{"compound": "cubic CaCu3O4", "space_group": "Pm-3n", "method": "r2SCAN+U", "largest site-resolved magnetic moment [μ_B]": 0.59, "μ_0M_s [T]": 0.00, "energy change from FM to the most stable non-FM ordering [meV per magnetic atom]": -74}
{"compound": "monoclinic CeMnSn", "space_group": "C2/m", "method": "r²SCAN", "largest site-resolved magnetic moment [μ_B]": 0.64, "μ_0M_s [T]": 0.00, "magnitude of the spin polarization at the Fermi level [%]": 0.00, "energy change from FM to the most stable non-FM ordering [meV per magnetic atom]": -5}